Calculated properties

Calculations on an Al_Si-C_Si pair in alpha-quartz SiO₂ (charge 0, C1 symmetry, atom: the defect's C, with 3 O as neighbours) with r2SCAN yield a single-atom spring constant k_max along the stiffest direction with all other atoms clamped of 84.6 eV/Å², an intermediate principal value of the onsite force-constant tensor Φii (all other atoms clamped) of 63.8 eV/Å² and a smallest eigenvalue of the on-site force-constant matrix with all other atoms held fixed of 21.2 eV/Å².
With r2SCAN, we obtain for Ca on Hf's site next to N on O's site in monoclinic HfO2 (space group P21/c) (charge +2, at a 3-fold site of O, C1 symmetry, atom: the defect's N, with 2 O, 2 Hf and 1 Ca as neighbours) a single-atom spring constant k_max along the stiffest direction with all other atoms clamped of 38.7 eV/Å², an intermediate principal value of the onsite force-constant tensor Φii (all other atoms clamped) of 25.2 eV/Å² and a smallest eigenvalue of the on-site force-constant matrix with all other atoms held fixed of 6.21 eV/Å².
Calculations on a Ti_Si-Oᵢ pair in 4H-SiC (4H polytype, charge -2, Cs symmetry, atom: the defect's O, with 3 Si and 1 Ti as neighbours) with r2SCAN yield a single-atom spring constant k_max along the stiffest direction with all other atoms clamped of 27.1 eV/Å², an intermediate principal value of the onsite force-constant tensor Φii (all other atoms clamped) of 21.7 eV/Å² and a smallest eigenvalue of the on-site force-constant matrix with all other atoms held fixed of 19.5 eV/Å².
With r2SCAN, we obtain for a Fᵢ-Oᵢ pair in Si (charge +1, C1 but nearly Cs symmetry, atom: the defect's F, with 2 Si as neighbours) a single-atom spring constant k_max along the stiffest direction with all other atoms clamped of 20.6 eV/Å², an intermediate principal value of the onsite force-constant tensor Φii (all other atoms clamped) of 6.41 eV/Å² and a smallest eigenvalue of the on-site force-constant matrix with all other atoms held fixed of 1.51 eV/Å².